Relaxed structures from a DFT study of C substituting for Si at the coincidence interface of C54 TiSi2(001) with two sheets of graphene

They can include metastable forms and reference structures, such as a clean host or a free molecule. Learned potentials proposed many of the starting structures, and made any amorphous part.

A periodic cell (C49Si41Ti21), relaxed in r2SCAN+rVV10 with the first 33 atoms held:
111
Lattice="7.103 4.1253 0 -7.1453 4.1253 0 0.7723 -0.3913 22.6461" pbc="T T T"
C 6.3 3.184 16.144
C 0.373 1.12 16.191
C 2.747 1.121 16.25
C -0.817 1.809 16.179
C 1.558 1.809 16.234
C 3.932 1.809 16.219
C -0.826 3.184 16.191
C 1.55 3.184 16.238
C 3.924 3.184 16.204
C -2.015 3.872 16.206
C 0.36 3.873 16.208
C 2.735 3.872 16.236
C 5.109 3.873 16.162
C 7.485 3.872 16.178
C -2.023 5.246 16.186
C 0.351 5.247 16.192
C 5.1 5.247 16.18
C -0.837 5.934 16.155
C 1.536 5.935 16.239
C 3.912 5.934 16.238
C 1.527 7.309 16.238
C -3.199 3.184 16.254
C -4.39 3.873 16.267
C 2.726 5.246 16.253
Ti 2.7 6.632 19.547
Si 2.602 1.173 19.602
Ti 0.351 2.51 19.553
Ti 5.094 2.506 19.554
Si -1.908 3.836 19.601
Si 2.838 3.839 19.601
Si 7.571 3.85 19.591
Si 0.211 5.307 19.597
Si 4.976 5.291 19.595
Ti 0.772 0.829 1.179
Si -1.573 2.212 1.198
Si 3.18 2.209 1.19
Si -4.016 3.569 1.181
Si 0.715 3.578 1.184
Si 5.468 3.575 1.209
Ti -1.624 4.959 1.195
Ti 3.126 4.955 1.194
Si 0.779 6.343 1.188
Si -0.444 1.493 3.304
Ti -2.795 2.896 3.323
Ti 1.945 2.909 3.294
Si -5.144 4.267 3.283
Si -0.396 4.297 3.326
Si 4.342 4.286 3.345
Si -2.844 5.637 3.326
Si 1.888 5.632 3.298
Ti -0.445 7.015 3.328
Si 1.845 1.454 5.327
Ti -0.463 2.882 5.426
Si -2.773 4.301 5.443
Si 6.669 4.266 5.45
Ti 1.929 7.002 5.436
Ti 4.228 2.904 5.509
Si 2.013 4.282 5.485
Si -0.463 5.619 5.489
Si 4.254 5.638 5.479
C 2.648 3.342 7.129
Si 0.902 2.374 7.522
Si -6.267 3.775 7.502
Ti -3.976 5.162 7.51
Si -1.615 3.562 7.588
Ti 0.807 5.025 7.646
Ti 5.569 5.011 7.615
Si -1.609 6.387 7.593
Si -3.947 2.345 7.651
Si 3.203 4.281 8.674
Si -0.087 6.904 9.42
Si 0.617 3.5 9.637
Ti 0.816 1.001 9.697
Si -1.608 2.324 9.72
Si -4.056 3.76 9.69
Ti -1.678 4.965 9.709
Si 3.167 2.035 9.935
Ti 5.052 3.844 10.601
C 6.344 4.517 12.626
C 5.142 5.209 12.696
C -1.986 6.573 12.692
C -0.793 7.261 12.677
C 0.43 1.081 12.789
C -1.968 2.457 12.85
C 3.963 3.14 12.787
C -0.788 4.511 12.842
C 3.955 4.518 12.786
C -1.98 5.194 12.808
C 0.395 6.575 12.835
C 0.413 2.451 12.902
C -0.781 3.138 12.877
C -5.537 4.517 12.95
C 0.4 5.205 12.885
C 2.768 5.207 12.937
C 2.783 2.451 12.978
C -3.151 3.14 12.981
C 1.596 3.139 12.997
C -3.16 4.514 12.976
C 1.585 4.516 12.969
C -4.352 5.206 13.028
C 2.762 6.576 13
C 1.572 7.263 12.957
Si 1.553 1.84 21.71
Si -0.861 3.168 21.715
Si 3.886 3.17 21.714
Ti -3.226 4.566 21.664
Ti 1.522 4.568 21.662
Ti 6.271 4.564 21.679
Si -0.84 5.965 21.716
Si 3.908 5.954 21.706
Si 1.488 7.297 21.702

A periodic cell (C49Si41Ti21), relaxed in r2SCAN+rVV10 with the first 33 atoms held:
111
Lattice="7.103 4.1253 0 -7.1453 4.1253 0 0.7723 -0.3913 22.6461" pbc="T T T"
C 6.3 3.184 16.144
C 0.373 1.12 16.191
C 2.747 1.121 16.25
C -0.817 1.809 16.179
C 1.558 1.809 16.234
C 3.932 1.809 16.219
C -0.826 3.184 16.191
C 1.55 3.184 16.238
C 3.924 3.184 16.204
C -2.015 3.872 16.206
C 0.36 3.873 16.208
C 2.735 3.872 16.236
C 5.109 3.873 16.162
C 7.485 3.872 16.178
C -2.023 5.246 16.186
C 0.351 5.247 16.192
C 5.1 5.247 16.18
C -0.837 5.934 16.155
C 1.536 5.935 16.239
C 3.912 5.934 16.238
C 1.527 7.309 16.238
C -3.199 3.184 16.254
C -4.39 3.873 16.267
C 2.726 5.246 16.253
Ti 2.7 6.632 19.547
Si 2.602 1.173 19.602
Ti 0.351 2.51 19.553
Ti 5.094 2.506 19.554
Si -1.908 3.836 19.601
Si 2.838 3.839 19.601
Si 7.571 3.85 19.591
Si 0.211 5.307 19.597
Si 4.976 5.291 19.595
Ti 0.774 0.834 1.189
Si -1.562 2.212 1.195
Si 3.181 2.208 1.187
Si -4.026 3.575 1.184
Si 0.721 3.578 1.195
Si 5.478 3.571 1.194
Ti -1.614 4.95 1.197
Ti 3.13 4.958 1.19
Si 0.783 6.343 1.187
Si -0.446 1.52 3.339
Ti -2.802 2.881 3.296
Ti 1.956 2.906 3.304
Si -5.147 4.296 3.309
Si -0.392 4.27 3.35
Si 4.358 4.296 3.313
Si -2.841 5.617 3.302
Si 1.892 5.624 3.299
Ti -0.443 7.018 3.324
Si 1.923 1.495 5.401
Ti 4.31 2.891 5.414
Si -2.739 4.268 5.403
Si 1.972 4.327 5.442
Si 6.684 4.287 5.449
Ti 1.925 7.011 5.41
Si -0.482 5.639 5.476
Si 4.277 5.616 5.464
Ti -0.383 2.886 5.604
Si 2.975 3.391 7.469
Si -6.304 3.749 7.462
Ti -3.966 4.942 7.497
Si -1.742 6.312 7.548
Si -3.98 2.362 7.557
Ti 0.69 4.977 7.622
Ti 5.52 4.99 7.634
C 0.053 2.71 7.711
Si -1.788 3.526 7.7
Si 2.936 4.91 9.308
Si -0.345 6.972 9.35
Ti 0.623 1.058 9.488
Si 0.404 3.473 9.519
Si 3.009 2.199 9.669
Si -4.289 3.838 9.743
Ti -1.877 4.98 9.787
Si -1.84 2.287 9.865
Ti 4.919 3.953 10.69
C -2.134 6.558 12.613
C -0.932 4.492 12.709
C 6.196 4.497 12.75
C -2.13 5.171 12.656
C -0.939 7.246 12.689
C -0.925 3.123 12.845
C 3.817 3.123 12.77
C 0.257 5.186 12.789
C 4.998 5.188 12.819
C 0.253 6.558 12.806
C 0.282 1.062 12.873
C -2.112 2.443 12.9
C 0.266 2.434 12.902
C 2.635 2.431 12.913
C 1.45 3.122 12.941
C -3.306 4.496 12.888
C 1.439 4.5 12.924
C 3.811 4.497 12.866
C 1.463 0.373 12.985
C 2.649 1.062 12.972
C -3.297 3.126 12.998
C 2.62 5.19 12.984
C 2.616 6.559 13.045
C 1.425 7.244 12.984
Si 1.556 1.839 21.713
Si -0.861 3.169 21.714
Si 3.888 3.171 21.712
Ti -3.228 4.566 21.665
Ti 1.523 4.568 21.665
Ti 6.273 4.565 21.675
Si -0.841 5.961 21.715
Si 3.91 5.959 21.705
Si 1.489 7.299 21.706

A periodic cell (C49Si41Ti21), relaxed in r2SCAN+rVV10 with the first 33 atoms held:
111
Lattice="7.103 4.1253 0 -7.1453 4.1253 0 0.7723 -0.3913 22.6461" pbc="T T T"
C 6.3 3.184 16.144
C 0.373 1.12 16.191
C 2.747 1.121 16.25
C -0.817 1.809 16.179
C 1.558 1.809 16.234
C 3.932 1.809 16.219
C -0.826 3.184 16.191
C 1.55 3.184 16.238
C 3.924 3.184 16.204
C -2.015 3.872 16.206
C 0.36 3.873 16.208
C 2.735 3.872 16.236
C 5.109 3.873 16.162
C 7.485 3.872 16.178
C -2.023 5.246 16.186
C 0.351 5.247 16.192
C 5.1 5.247 16.18
C -0.837 5.934 16.155
C 1.536 5.935 16.239
C 3.912 5.934 16.238
C 1.527 7.309 16.238
C -3.199 3.184 16.254
C -4.39 3.873 16.267
C 2.726 5.246 16.253
Ti 2.7 6.632 19.547
Si 2.602 1.173 19.602
Ti 0.351 2.51 19.553
Ti 5.094 2.506 19.554
Si -1.908 3.836 19.601
Si 2.838 3.839 19.601
Si 7.571 3.85 19.591
Si 0.211 5.307 19.597
Si 4.976 5.291 19.595
Ti 0.776 0.826 1.185
Si -1.569 2.213 1.181
Si 3.172 2.219 1.19
Si -4.03 3.571 1.184
Si 0.722 3.573 1.193
Si 5.469 3.57 1.193
Ti -1.626 4.957 1.181
Ti 3.124 4.959 1.189
Si 0.777 6.344 1.192
Si -0.457 1.48 3.294
Ti -2.794 2.888 3.298
Ti 1.943 2.893 3.323
Si -5.142 4.281 3.316
Si -0.404 4.301 3.299
Si 4.351 4.294 3.308
Si -2.852 5.626 3.297
Si 1.898 5.635 3.317
Ti -0.451 7.021 3.328
Si 1.931 1.483 5.447
Ti -0.411 2.874 5.371
Ti 4.327 2.899 5.41
Si -2.805 4.275 5.404
Si 1.968 4.318 5.452
Si 6.7 4.294 5.483
Si -0.446 5.644 5.475
Si 4.281 5.622 5.465
Ti 1.928 7.014 5.465
Si -1.466 3.751 7.356
Si 0.732 2.259 7.546
Si 3.04 3.371 7.489
Si -1.74 6.293 7.523
Si -6.299 3.701 7.59
Ti -3.981 4.888 7.625
Si 3.128 6.32 7.558
Ti 0.767 5.008 7.715
Ti 5.47 4.982 7.676
C -2.669 3.07 8.598
Si 2.923 4.704 9.417
Si -0.424 6.927 9.387
Si 0.493 3.437 9.648
Ti -1.862 4.832 9.641
Ti 0.664 0.972 9.709
Si 3.097 2.208 9.731
Si -1.721 2.148 9.969
Ti 4.932 3.91 10.813
C -2.078 6.499 12.727
C -0.888 7.186 12.718
C 0.333 1.012 12.751
C -5.626 4.44 12.754
C 6.243 4.442 12.752
C -4.445 5.129 12.835
C -2.068 5.114 12.768
C 0.307 6.493 12.776
C 1.486 7.185 12.817
C 0.321 2.375 12.922
C 2.686 2.372 12.906
C 3.873 3.064 12.857
C -3.254 4.434 12.863
C -0.878 4.435 12.872
C 0.31 5.128 12.888
C 5.054 5.129 12.927
C -2.057 2.385 13.005
C -3.247 3.068 12.995
C -0.872 3.065 12.977
C 1.504 3.062 12.983
C 1.494 4.44 13.009
C 3.867 4.439 12.971
C 2.672 5.133 13.034
C 2.668 6.504 12.983
Si 1.553 1.838 21.712
Si -0.861 3.169 21.71
Si 3.887 3.173 21.712
Ti -3.227 4.566 21.665
Ti 1.522 4.567 21.667
Ti 6.272 4.565 21.671
Si -0.843 5.963 21.711
Si 3.908 5.958 21.705
Si 1.489 7.298 21.703

A slab (C49Si41Ti21), relaxed in r2SCAN+rVV10 with the first 33 atoms held:
111
Lattice="7.103 4.1253 0 -7.1453 4.1253 0 0 0 32.85" pbc="T T F"
C 0.373 1.12 9.804
C -0.817 1.809 9.791
C 1.558 1.809 9.846
C -0.826 3.184 9.804
C 1.55 3.184 9.85
C 3.924 3.184 9.816
C -2.015 3.872 9.819
C 0.36 3.873 9.82
C 2.735 3.872 9.849
C 5.109 3.873 9.774
C -2.023 5.246 9.799
C 0.351 5.247 9.805
C 5.1 5.247 9.793
C -3.213 5.934 9.832
C -0.837 5.934 9.768
C -0.845 7.309 9.757
C 0.34 7.997 9.791
C -3.199 3.184 9.867
C -4.39 3.873 9.879
C -4.398 5.246 9.863
C 2.726 5.246 9.866
C 1.536 5.935 9.852
C 3.912 5.934 9.851
C 1.527 7.309 9.851
Ti 0.351 2.51 13.166
Si -1.908 3.836 13.214
Si 2.838 3.839 13.213
Si -4.543 5.298 13.215
Si 0.211 5.307 13.21
Si 4.976 5.291 13.208
Ti -2.051 6.631 13.166
Ti 2.7 6.632 13.16
Si 0.426 7.975 13.204
C -0.877 0.567 6.474
C -2.067 1.255 6.484
C 0.308 1.255 6.486
C -4.45 2.629 6.508
C -2.075 2.629 6.491
C 0.3 2.629 6.489
C 2.675 2.629 6.501
C -5.639 3.318 6.497
C -3.264 3.318 6.504
C -0.89 3.318 6.485
C 1.485 3.318 6.499
C 3.86 3.318 6.49
C -5.647 4.692 6.498
C -3.273 4.692 6.5
C -0.898 4.692 6.48
C 1.477 4.692 6.497
C 3.851 4.692 6.493
C -4.462 5.38 6.504
C -2.088 5.38 6.483
C 0.287 5.38 6.483
C 2.662 5.38 6.504
C -2.096 6.755 6.476
C 0.279 6.755 6.48
C -0.911 7.443 6.47
Si -3.191 1.844 15.316
Si 1.556 1.845 15.323
Si -0.859 3.171 15.322
Si 3.893 3.177 15.321
Ti -3.224 4.572 15.274
Ti 1.525 4.574 15.281
Ti 6.275 4.572 15.287
Si -0.842 5.969 15.32
Si 1.494 7.304 15.315
Si -3.257 3.189 17.442
Ti -5.602 4.573 17.442
Ti -0.848 4.57 17.437
Ti 3.899 4.574 17.438
Si -3.196 5.958 17.445
Si -0.798 1.83 17.453
Si 1.497 3.189 17.454
Si 1.549 5.96 17.452
Si -0.895 7.311 17.451
Si 0.328 1.117 19.575
Ti -2.03 2.508 19.565
Ti 2.727 2.513 19.576
Si -4.375 3.916 19.562
Si 0.368 3.905 19.571
Si 5.122 3.906 19.551
Si -2.075 5.223 19.551
Si 2.679 5.246 19.556
Ti 0.323 6.638 19.586
Ti -2.032 6.625 21.642
Ti 0.361 2.511 21.692
Si -6.762 3.913 21.742
Si -2.001 3.907 21.702
Si 2.723 3.923 21.713
Si -4.433 5.233 21.71
Si 0.295 5.237 21.715
Si 5.076 5.22 21.689
Ti 2.682 6.638 21.663
Si -3.169 1.912 23.704
Si 3.874 3.051 23.73
Si 1.538 1.864 23.839
Si -0.848 3.114 23.809
Si -5.562 3.251 23.828
Si -0.935 5.926 23.848
Ti -3.205 4.529 23.93
Ti 6.245 4.507 23.934
Ti 1.48 4.629 23.888
Si 3.585 4.684 25.587
Si 0.312 6.672 25.773
Si -0.582 1.901 25.94
Ti -0.899 4.388 25.927
Si -3.02 2.872 26.031
Si 1.629 3.116 25.975
Ti -5.191 4.696 25.955
Ti -2.511 6.577 26.041
C -3.073 4.674 26.26

A slab (C49Si41Ti21), relaxed in r2SCAN+rVV10 with the first 33 atoms held:
111
Lattice="7.103 4.1253 0 -7.1453 4.1253 0 0 0 32.85" pbc="T T F"
C 0.373 1.12 9.804
C -0.817 1.809 9.791
C 1.558 1.809 9.846
C -0.826 3.184 9.804
C 1.55 3.184 9.85
C 3.924 3.184 9.816
C -2.015 3.872 9.819
C 0.36 3.873 9.82
C 2.735 3.872 9.849
C 5.109 3.873 9.774
C -2.023 5.246 9.799
C 0.351 5.247 9.805
C 5.1 5.247 9.793
C -3.213 5.934 9.832
C -0.837 5.934 9.768
C -0.845 7.309 9.757
C 0.34 7.997 9.791
C -3.199 3.184 9.867
C -4.39 3.873 9.879
C -4.398 5.246 9.863
C 2.726 5.246 9.866
C 1.536 5.935 9.852
C 3.912 5.934 9.851
C 1.527 7.309 9.851
Ti 0.351 2.51 13.166
Si -1.908 3.836 13.214
Si 2.838 3.839 13.213
Si -4.543 5.298 13.215
Si 0.211 5.307 13.21
Si 4.976 5.291 13.208
Ti -2.051 6.631 13.166
Ti 2.7 6.632 13.16
Si 0.426 7.975 13.204
C 0.291 1.17 6.487
C -2.092 2.544 6.493
C 0.282 2.544 6.491
C 2.657 2.544 6.504
C -3.282 3.232 6.507
C -0.907 3.232 6.487
C 1.467 3.232 6.501
C 3.842 3.232 6.493
C -5.665 4.606 6.5
C -3.29 4.606 6.504
C -0.916 4.606 6.482
C 1.459 4.606 6.5
C 3.834 4.606 6.496
C 6.208 4.606 6.475
C -4.48 5.295 6.507
C -2.105 5.295 6.486
C 0.27 5.295 6.485
C 2.644 5.295 6.506
C 5.019 5.295 6.485
C -2.113 6.669 6.479
C 0.261 6.669 6.481
C 2.636 6.669 6.51
C -0.928 7.358 6.471
C 1.446 7.357 6.499
Si 1.555 1.842 15.324
Si -0.861 3.169 15.324
Si 3.889 3.171 15.322
Ti -3.227 4.567 15.274
Ti 1.524 4.569 15.28
Ti 6.273 4.567 15.286
Si -0.843 5.963 15.323
Si 3.909 5.963 15.315
Si 1.49 7.3 15.315
Si -0.798 1.825 17.448
Si -3.258 3.183 17.436
Ti -5.603 4.569 17.442
Ti -0.849 4.566 17.446
Ti 3.898 4.568 17.438
Si -3.196 5.95 17.447
Si 1.552 5.957 17.449
Si 1.491 3.185 17.455
Si -0.894 7.305 17.452
Si 5.118 3.888 19.55
Si 0.327 1.12 19.568
Ti -2.027 2.511 19.557
Ti 2.723 2.504 19.573
Si -4.375 3.904 19.552
Si 0.37 3.903 19.588
Si -2.08 5.228 19.567
Si 2.675 5.222 19.558
Ti 0.327 6.623 19.588
Ti 0.332 2.501 21.709
Si -1.983 3.909 21.706
Si 2.744 3.912 21.722
Si -4.445 5.215 21.691
Si 5.055 5.215 21.659
Ti -2.033 6.631 21.684
Ti 2.686 6.624 21.651
Si 0.333 8.028 21.707
Si 0.294 5.23 21.767
Si -3.103 1.939 23.654
Si 1.584 1.874 23.802
Si 3.945 3.11 23.838
Si -5.564 3.239 23.756
Si -0.863 3.13 23.892
Ti -3.224 4.609 23.932
Ti 1.562 4.597 23.949
Ti 6.266 4.588 23.861
Si -0.932 5.983 23.924
Si 3.723 4.726 25.538
Si 0.643 6.287 25.75
Si 1.394 2.994 25.937
Ti -5.439 4.564 25.882
C -3.374 4.28 26.021
Ti -1.303 4.403 25.996
Si -0.644 1.803 26.271
Ti 5.731 3.483 26.312
Si -3.375 6.087 26.397

A slab (C49Si41Ti21), relaxed in r2SCAN+rVV10 with the first 33 atoms held:
111
Lattice="7.103 4.1253 0 -7.1453 4.1253 0 0 0 32.85" pbc="T T F"
C 0.373 1.12 9.804
C -0.817 1.809 9.791
C 1.558 1.809 9.846
C -0.826 3.184 9.804
C 1.55 3.184 9.85
C 3.924 3.184 9.816
C -2.015 3.872 9.819
C 0.36 3.873 9.82
C 2.735 3.872 9.849
C 5.109 3.873 9.774
C -2.023 5.246 9.799
C 0.351 5.247 9.805
C 5.1 5.247 9.793
C -3.213 5.934 9.832
C -0.837 5.934 9.768
C -0.845 7.309 9.757
C 0.34 7.997 9.791
C -3.199 3.184 9.867
C -4.39 3.873 9.879
C -4.398 5.246 9.863
C 2.726 5.246 9.866
C 1.536 5.935 9.852
C 3.912 5.934 9.851
C 1.527 7.309 9.851
Ti 0.351 2.51 13.166
Si -1.908 3.836 13.214
Si 2.838 3.839 13.213
Si -4.543 5.298 13.215
Si 0.211 5.307 13.21
Si 4.976 5.291 13.208
Ti -2.051 6.631 13.166
Ti 2.7 6.632 13.16
Si 0.426 7.975 13.204
C 0.371 1.101 6.489
C -2.012 2.475 6.493
C 0.363 2.475 6.493
C 2.738 2.475 6.505
C -3.201 3.163 6.508
C -0.827 3.163 6.488
C 1.548 3.163 6.503
C 3.923 3.163 6.493
C -5.584 4.537 6.503
C -3.21 4.537 6.505
C -0.835 4.537 6.484
C 1.54 4.537 6.502
C 3.915 4.537 6.495
C 6.289 4.537 6.476
C -4.399 5.226 6.509
C -2.025 5.226 6.487
C 0.35 5.226 6.488
C 2.725 5.226 6.508
C 5.1 5.226 6.485
C -2.033 6.6 6.48
C 0.342 6.6 6.485
C 2.717 6.6 6.512
C -0.848 7.289 6.473
C 1.527 7.289 6.503
Si -3.192 1.842 15.315
Si 1.556 1.844 15.325
Si -0.858 3.173 15.323
Si 3.892 3.175 15.323
Ti -3.223 4.572 15.274
Ti 1.525 4.573 15.279
Ti 6.275 4.57 15.285
Si -0.839 5.97 15.325
Si 1.491 7.302 15.317
Si -0.796 1.825 17.447
Si -3.256 3.189 17.437
Ti -5.598 4.573 17.446
Ti -0.847 4.571 17.444
Ti 3.899 4.574 17.439
Si -3.193 5.955 17.445
Si 1.554 5.961 17.449
Si 1.493 3.192 17.454
Si -0.897 7.312 17.453
Si 0.329 1.123 19.57
Ti -2.023 2.517 19.554
Ti 2.727 2.513 19.567
Si -4.372 3.902 19.565
Si 0.373 3.912 19.588
Si 5.119 3.913 19.556
Si -2.073 5.234 19.562
Si 2.68 5.239 19.565
Ti 0.326 6.628 19.584
Ti 0.351 2.508 21.704
Si -6.761 3.904 21.696
Si -1.995 3.91 21.697
Si 2.747 3.93 21.714
Si -4.445 5.229 21.69
Si 5.023 5.243 21.675
Ti -2.05 6.634 21.656
Ti 2.697 6.628 21.683
Si 0.307 5.243 21.762
Si 1.613 1.893 23.842
Si -3.128 1.991 23.801
Si 3.829 3.055 23.807
Si -5.549 3.254 23.78
Ti 6.249 4.583 23.821
Si -0.852 3.136 23.852
Ti -3.222 4.587 23.879
Ti 1.549 4.587 23.946
Si -0.982 5.969 23.859
C 4.09 4.601 24.825
Si 0.48 6.45 25.724
Ti -5.693 4.581 25.93
Si 1.292 2.984 25.996
Ti -1.001 4.46 25.966
Ti 5.298 3.56 26.081
Si -0.786 1.86 26.182
Si -3.409 3.419 26.228
Si -3.395 5.722 26.377
